Simulation summary

Q: What does r²SCAN give for triclinic GaAl3Y4O12 (space group P-1)?
A: The formation energy is -3.5 eV/atom.

Q: What does vdW-DF3-opt1 give for a (110) slab of tetragonal Al2Ir3Mo (space group P4/mmm) (4.1 Å thin film) (remark: doubtful: it includes the strain energy of another functional's geometry)?
A: The surface energy is 2.7 J/m2.

Q: What does PBEsol give for a (100) slab of orthorhombic TiNb2HfO8 (space group Imm2) (10.1 Å thin film) (remark: doubtful: a label or description may not fit the structure that was computed)?
A: The surface energy is 0.8 J/m2.

Task: estimate the PBEsol result for a (100) slab of orthorhombic Cd3S2Te (space group Imm2) (4.3 Å thin film).
Answer: surface energy 0.3 J/m2